Calculated properties

| Formula | Space group | Case | Functional | Remark | Result |
|---|---|---|---|---|---|
| Ti6Ir5 | Cmmm | - | PET-OMat-S (machine-learned potential) | - | Hill shear modulus 51.95 GPa; aggregate Young's modulus Y (VRH) 143.0 GPa; Poisson's ratio (Voigt–Reuss–Hill average) 0.377; v_L (polycrystal) 4.718 km s⁻¹; transverse sound velocity v_t of the polycrystalline aggregate 2.098 km s⁻¹; Debye temperature from elastic constants 279.9 K |
| beta-silver gallate(100) | - | film thickness 13.6 Å | DFT (r2SCAN) | - | VBM depth below vacuum 5.66 eV |
| TaNb2Mo5(100) | I4/mmm | film thickness 6.7 Å | DFT (LDA) | doubtful: it includes the strain energy of another functional's geometry | surface energy 3.33 J/m² |
| NbMoAs3 | Cm | - | MS-PBEl | - | near-Fermi-level density of states (DOS, window half-width ≈ 0.4 eV) 0.445 states/eV per atom |
| Sc2FeSi2 | C2/m | (010) surface, 3.9 Å film | hybrid DFT (HSE06) | - | near-Fermi-level density of states (DOS, window half-width ≈ 0.2 eV) 0.536 states/eV per atom |
| V3Pd4 | Cmmm | Ag substitutional on Pd (15-fold site), 1 out of 16 | DFT-PBEsol | - | ΔE_sub 0.45 eV |
| YPd4Au3 | Pmma | - | DFT-PBEsol | - | cell parameter a 9.237 Å; lattice parameter b 5.944 Å; lattice parameter c 4.841 Å |
| Sc4NiCu3(110) | P4/mmm | film thickness 6.7 Å | hybrid DFT (HSE06) | - | calculated band gap E_g 0.00 eV |